Computed values

scalar-relativistic r2SCAN run on isolated neutral Sc–Ru diatomic system, lowest-energy spin-unrestricted solution found finished: expectation value of S² (0.6 Å apart) = 0.76, expectation value of S² (0.7 Å apart) = 0.75, expectation value of S² (0.8 Å apart) = 0.75, expectation value of S² (0.9 Å apart) = 0.75, expectation value of S² (1 Å apart) = 0.75, expectation value of S² (1.1 Å apart) = 0.75
GGA-PBEsol run on perovskite polymorph of BaTiO3, (111)-oriented film under 0% biaxial strain, space group Cm (remark: not checked against measurements; functionals give different space groups) finished: strain energy relative to the stress-free cell = 0.1 meV per formula unit, mean in-plane stress (positive if tensile) = -0.1 GPa
rev-vdW-DF2 run on Cu(111) (clean surface), ordered monolayer of the phosphonic acid C12H27O3P (R-PO(OH)2 → RPO3H* + ½ H2, R = dodecyl), molecular coverage 4.55 nm⁻², 1 per periodic cell (remark: not checked against measurements) finished: reaction energy per molecule (from the uncoated surface and the gas, negative if favourable) = -2.24 eV, reaction energy per area (from the uncoated surface and the gas, negative if favourable) = -10.2 eV/nm², work function of the uncoated surface = 5.06 eV
LAK on r2SCAN geometries run on amorphous 2:1:2 indium-gallium-zinc oxide, In atom (with a share of the trapped electrons; neighbours O at 2.12, 2.17, 2.20 and 2.25 Å; nearest metal In at 2.87 Å; 2.12 Å from the defect) at an O vacancy holding one H (charge -1; as H on metal; the missing O was bonded to 3 In; nearest metals In at 2.1 Å, In at 2.1 Å, In at 2.2 Å, Ga at 3.3 Å and In at 3.3 Å) (remark: such values missed their lab check, which had only other elements; a learned potential made the glass; metals trap two of the electrons, and in HSE06 such forms are almost never as stable as charge +1) finished: quadrupole coupling C_Q of ¹¹⁵In = -205 MHz, field-gradient asymmetry η = 0.51
optB88-vdW//r2SCAN+rVV10 run on OH-covered Cu2O(100) (5.6 bridging OH per nm²), a model for native Cu oxide, MoCl5 adsorbed on a full inhibitor layer of acetic acid (bound by AcOH + OH* → C2H3O2* + H2O; 5.6 per nm²), less one molecule per cell,, supercell area of 1.43 nm² (remark: not checked against measurements) finished: molecular adsorption energy (negative if bound) = -1.07 eV
rev-vdW-DF2 run on AlClI(ads) on IrAl(110) with Al/Ir termination (remark: some starts fell apart, so it may be short-lived) finished: net Bader charge on the adsorbate = 0.70 e, work function change on adsorption (one adsorbate per 1.02 nm²) = -0.01 eV, highest harmonic wavenumber of the adsorbate = 559 cm-1
r2SCAN ΔSCF on r2SCAN+rVV10 geometries run on clean C54-TiSi2(001), surface Ti atom (bonded to 2 H and 7 Si; level with the adsorbate-free surface's top heavy atom) beside intact adsorbed trisilylamine, coverage = 0.64/nm2 (remark: its lab check passed, but had no case like this; the thin slab distorts; the surface is metastable, as it has a lower form; its calibration, in a metal, may not carry over; at best metastable, as a reacted form is lower; a bond of the surface opens) finished: core-level Ti 2p3/2 binding energy (from the Fermi level, calibrated to one measured line) = 453.96 eV
PBE0-D3(BJ)//ωB97X-D3(BJ) run on TaF3(NCO)⁻ formation by electron attachment to gas-phase TaF4(NCO) with loss of a neutral fluorine atom (remark: not checked against measurements) finished: thermochemical threshold energy at 0 K = 4.06 eV
DFT-LDA run on wurtzite Al0.83Sc0.17N with Lu on 8.33% of the cation sites, stress-free, one quasi-random Al36Sc8Lu4N48 cell finished: longitudinal sound speed along c at open circuit = 8.24 km/s
HISS run on Ge_In + H near the interface of amorphous Al2O3 on amorphous In3GaZn2O8, a-In3GaZn2O8 side of interface 1, d = 2.3 Å (remark: one site in one model; not checked against measurements) finished: passivation reaction energy (negative if exothermic) exchanging atoms with H2 molecules (Fermi level at mid-gap of amorphous In3GaZn2O8) = -2.53 eV
rev-vdW-DF2 run on atomic H adsorbate on the Ru(0001) slab, H coverage 10.5 atoms/nm² (6 per cell), most weakly bound adatom at its most stable site, the rest staying adsorbed (remark: metastable, as a structure with another adatom moved lies lower) finished: height of H above the clean surface's top atoms = 1.11 Å, distance from H to the nearest Ru = 1.88 Å, distance from H to the nearest other H of the layer = 2.72 Å, Bader charge of H = -0.22 e
DD-RSH-CAM run on ordered Hf0.5Zr0.5O2 (P-1), phosphorus incorporated on the oxygen sublattice (P_O), chemically ordered alloy, 2i lattice site, neighbour shell of 1 Hf, 2 Zr and 1 O with mean radius 2.20 Å finished: distance from the P atom to its nearest neighbour, O (charge +5) = 1.56 Å, displacement of the P atom from the lattice site (charge +5) = 1.32 Å, distance from the P atom to its nearest neighbour, O (charge +3) = 1.62 Å, displacement of the P atom from the lattice site (charge +3) = 1.41 Å, distance from the P atom to its nearest neighbour, O (charge +1) = 1.73 Å, displacement of the P atom from the lattice site (charge +1) = 1.41 Å
DD-r2SCAN run on InGaZnO4 (P2/m), Si on Ga's site, with its cations ordered, in its lowest form at each charge (remark: not checked against measurements) finished: relaxation volume (charge +1, Fermi level at the valence band top) = -1.0 Å³, relaxation volume (charge +1, Fermi level at the conduction band bottom) = 2.7 Å³, slope of the formation energy with tensile biaxial strain in the (001) plane (charge +1, Fermi level at the valence band top) = 178 meV/%, slope of the formation energy with tensile strain under uniaxial stress along [100] (charge +1, Fermi level at the valence band top) = 32 meV/%
rev-vdW-DF2//r2SCAN+rVV10 run on Si(nPr)(OMe)3 adsorbed on amorphous HfO2 with 6.7 OH per nm², undissociated, 0.42 molecules/nm² (remark: not checked against measurements; one small patch, and a learned potential made the glass) finished: adsorption energy (negative if bound) = -1.20 eV
rev-vdW-DF2 run on surface reaction CH3N(ads) → CH3(ads) + N(ads) on the Mo/N termination of β-Mo2N(001) (remark: not checked against measurements) finished: reaction energy (each species adsorbed separately) = -0.32 eV
HSE06 on r2SCAN+rVV10 geometries run on wurtzite AlN with Zn on 12.5% of the cation sites and compensating vacancies on 4.17% of the N sites, stress-free, one quasi-random Al42Zn6N46 cell, lowest unconstrained path found for polarization reversal in 48 formula units finished: calculated band gap (at the transition state) = 2.03 eV
r2SCAN + Landauer transport run on Ru at the Σ9 (221)[1-10] symmetric tilt grain boundary in bcc Mo, substitutional at Mo site, 3.36 solute atoms/nm² (remark: this method missed its lab check on pure metals' clean boundaries; may not be converged) finished: specific resistance added to the clean boundary's = 0.021 fΩ m², specific resistance = 0.914 fΩ m², mean electron reflection probability = 52.3 %, Landauer conductance per area = 0.5716 ×10¹⁵ S/m²
ωB97X-D3(BJ) run on the reactant complex of the gas-phase oxidative addition RhCl(PF3)2 + N2H4 → Rh(NH2)2Cl(PF3)2, singlet finished: entropy at 298 K and 1 bar relative to the separated reactants = -170.0 J/(mol K), total Hirshfeld charge on the first reactant's atoms = -0.21 e
r²SCAN run on Pt (platinum) (Fm-3m), silver on a platinum site at a coherent twin boundary (CTB) on (111) (remark: this method missed its lab check) finished: change in the fault energy per 1% of sites (estimated for a dilute random solution) = -2.1 mJ/m²
rev-vdW-DF2 run on W(CO)4 adspecies on the Si termination of tetragonal WSi2(112) finished: net Bader charge on the adsorbate = -1.81 e, work function change on adsorption (one adsorbate per 1.24 nm²) = 0.30 eV, highest harmonic wavenumber of the adsorbate = 1996 cm-1
harmonic transition-state theory on r2SCAN+rVV10//rev-vdW-DF2 run on step in which adsorbed Al(CH3)3F and adsorbed TiF3 react to give adsorbed Al(CH3)2F and adsorbed Ti(CH3)F3 on Al-terminated Al3Ti(110) (remark: the same calculation in rev-vdW-DF2 missed its lab check on barriers; may include the slab's own magnetism) finished: log10 of the forward rate constant in s⁻¹ (200 °C, per site at unit coverages) = 9.7, log10 of the forward rate constant in s⁻¹ (300 °C, per site at unit coverages) = 10.2, log10 of the forward rate constant in s⁻¹ (400 °C, per site at unit coverages) = 10.5
rev-vdW-DF2 run on SiH2I2/TiSi(210) (Si termination, lattice parameters b < c < a) (remark: some starts fell apart, so it may be short-lived) finished: shortest bond from adsorbate I to surface Ti = 2.83 Å, shortest bond from adsorbate Si to surface Ti = 2.53 Å, shortest bond from adsorbate Si to surface Si = 2.77 Å, shortest bond from adsorbate H to surface Ti = 1.83 Å, longest I-Si bond length within the adsorbate = 2.78 Å, longest Si-H bond length within the adsorbate = 1.66 Å
BEEF-vdW on rescaled rev-vdW-DF2 geometries run on substitutional Ga at a site 4.4 Å below the Ir(111) surface (remark: the same calculation in rev-vdW-DF2 missed its lab check on pure metals) finished: substitution energy (Ga taken from gaseous GaH3 minus 3/2 H2, Ir returned to solid Ir) = -1.52 eV
r2SCAN+rVV10 run on short-circuited Ru(0001)/Hf0.5Zr0.5O2(111)/Ru(0001) capacitor with a polar Pca2_1 film, 6 cation planes thick, ordered alloy, hcp Ru strained to fit the film, abrupt single-domain model, polarization counted from cubic fluorite, polarized from bottom to top, with one added H atom just above cation plane 4 from the bottom (by its place in the cubic fluorite), one per 45 Å², neutral cell (remark: not checked against measurements) finished: formation energy of the added H (relative to H2 at 0 K, uncorrected) = 0.74 eV, number of electrons that the defect gives the bottom electrode's own atoms (Bader) = 0.08, number of electrons that the defect gives the top electrode's own atoms (Bader) = 0.23, Bader charge of the added H = 0.61 e